## surface step Co(CH₃N(CH₃)CH₂CHN(CH₃)CH₃)Cl₂* → CoCl₂* + CH₃N(CH₃)CH₂CHN(CH₃)CH₃* on the Co(0001) surface
rev-vdW-DF2 results
remark: a reactant or product has no intact minimum
transition-state Co–N bond length for the bond being broken: 2.71 angstrom
TS imaginary mode frequency with a frozen slab (absolute value): 36 cm^-1
net charge on the adsorbate at the saddle point (Bader partitioning): -0.72 e